Computed values

Compound & Space group & Functional & Enthalpy of formation [eV atom⁻¹] & observed \\
\hline
Sc$_2$VAuN & P4/mmm & DFT (r2SCAN) & -1.16 & - \\
NaCuPtO$_4$ & Imma & DFT (r2SCAN) & -0.94 & - \\
LaCu$_2$SnN & Cmcm & DFT (r2SCAN) & -0.54 & - \\
Y$_4$NiGa$_3$ & Pmm2 & DFT (r2SCAN) & -0.62 & - \\
TiRh6In5 & Cmmm & DFT (r2SCAN) & -0.60 & - \\
Cr$_2$RhC & R$\bar{3}$m & DFT (r2SCAN) & 0.00 & - \\
CsAg$_2$ZrCl$_8$ & P$\bar{1}$ & r2SCAN+rVV10 & -1.53 & - \\
Ti$_2$Mn$_2$Ir$_2$GeSi & P$\bar{4}$m2 & DFT (r2SCAN) & -0.62 & - \\
AlP & P4$_2$/mnm & DFT (r2SCAN) & -0.67 & AlP (F-43m): formation enthalpy -39.8 kcal/mol (298 K) \\
SrPd2In2 & I4/mmm & DFT (r2SCAN) & -0.67 & - \\
TmFe2Si2 & I4/mmm & DFT (r2SCAN) & -0.59 & - \\
Y$_2$Pd$_3$AuSi$_4$ & P$\bar{4}$m2 & DFT (r2SCAN) & -0.85 & - \\
YCuSc$_4$S$_8$ & R3m & DFT (r2SCAN) & -1.98 & - \\
BaZn$_5$Ga$_7$ & Imm2 & DFT (r2SCAN) & -0.08 & - \\
Y$_4$RhAu$_3$ & P4/mmm & DFT (r2SCAN) & -0.90 & - \\
Ag4Al3 & C2/m & DFT (r2SCAN) & -0.03 & - \\
Ba$_2$MnTe$_3$ & Cmcm & r2SCAN+rVV10 & -1.56 & - \\
V$_4$CoGaC$_2$ & P$\bar{6}$m2 & DFT (r2SCAN) & -0.44 & - \\
CaMgPt & P$\bar{6}$2m & DFT (r2SCAN) & -0.86 & - \\
Zr$_3$Ni & Cmcm & DFT (r2SCAN) & -0.22 & - \\
In$_3$Ga$_{11}$ & Immm & DFT (r2SCAN) & 0.10 & - \\
La$_3$Au$_2$Ge$_4$ & C2/m & DFT (r2SCAN) & -0.93 & - \\
Na$_3$Pu$_3$VS$_8$ & R$\bar{3}$m & DFT (r2SCAN) & -1.74 & - \\
FeB$_2$ & P6$_3$/mmc & DFT (r2SCAN) & -0.11 & - \\